Calculated properties

## Ti6Sc2O (P-3m1)
MACE-MPA-0 (machine-learned potential) results
second-order elastic constant C44: 52.11 GPa
Poisson's ratio (Voigt–Reuss–Hill average): 0.330
v_L (polycrystal): 6.145 km/s
transverse acoustic velocity v_T in polycrystalline form: 3.098 km/s
Debye characteristic temperature from elastic data: 403.3 K